near-interface N vacancy in SiO2/Si3N4, a-Si3N4 side, 3.1 Å from interface 1, site with 3 Si nearest neighbors
functional: DFT-HSE06
remark: one site in one model; the glass itself may hold the carrier; not converged with the cell's size; this method missed its lab check
vertical trap level E_T − E_V(a-Si3N4) for charge -3 → -4: 4.88 eV
E_rel (q: -3 → -4, after the vertical transition): 0.79 eV
vertical trap level E_T − E_V(a-Si3N4) for charge -4 → -3: 3.30 eV
E_rel (q: -4 → -3, after the vertical transition): 0.80 eV
mass-weighted distortion ΔQ (-3/-4): 3.3 amu^½ Å